Crystal	Space group	Case	Method	Result
TaNi7P2	I4/mmm	-	DFT-r2SCAN	V/N 11.9 Å³/atom
YIrGa4Al	P4/mmm	recoil-free γ-ray resonance absorption by iridium-193	DFT-r2SCAN	Ir Mössbauer shift δ (w.r.t. Ir metal) -0.10 mm/s
ThVO4Cl	C2/m	-	DFT-HSE06	calculated energy gap 4.02 eV
Sr4N2HBr	R-3m	-	r2SCAN shifted to the HSE06 gap	n_⊥c (λ = 589 nm) 2.27; refractive index along the c axis at 589 nm 2.33
Rb3Ba2NpTe6	C2/m	-	r2SCAN+rVV10	E_form -1.45 eV per atom
La3ZnO	Cmcm	-	r2SCAN+rVV10	ρλ figure of merit along the worst transport axis 25.7 ×10⁻¹⁶ Ω m²
V3Ru	Fm-3m	-	DFT-r2SCAN	ε″ (interband, 0.5 eV) 74; ε″ (interband, 0.75 eV) 70; ε″ (interband, 1 eV) 67; ε″ (interband, 1.25 eV) 47; ε″ (interband, 1.5 eV) 38; ε″ (interband, 2 eV) 34
K2SnAs2S6	P-3	-	r2SCAN+rVV10 shifted to the HSE06 gap	long-wavelength limit of the optical refractive index n_∞ 2.43; electronic dielectric constant 5.91; 589 nm refractive index 2.73; long-wavelength Δn 0.329; Δn at 589 nm 0.557; energy at which direct absorption first reaches 1 per micrometre 2.22 eV
Li3ZrV2Se6	C2/m	-	DFT-r2SCAN	electron density-of-states effective mass 14 mₑ; effective conduction band density of states (300 K) 1.3e+21 cm⁻³; gap to the next-higher conduction band in the same spin channel 0.70 eV; hole effective mass 2.4 mₑ; hole density-of-states effective mass 2.9 mₑ; N_v at 300 K 1.2e+20 cm⁻³
ZnFeF5	P2_1/c	-	DFT-HSE06	calculated lowest direct bandgap 4.87 eV
Rb3Pu2HfS6	C2/m	-	r2SCAN+rVV10	magnetization 0.40 T; spin polarization ratio at the Fermi level 100 %
AgIn3P2Te2	P-4m2	-	r2SCAN+rVV10	electron density-of-states effective mass 0.058 mₑ; effective conduction band density of states (300 K) 3.5e+17 cm⁻³; gap to the next-higher conduction band 0.99 eV; hole effective mass 0.55 mₑ; hole density-of-states effective mass 2.3 mₑ; N_v at 300 K 8.8e+19 cm⁻³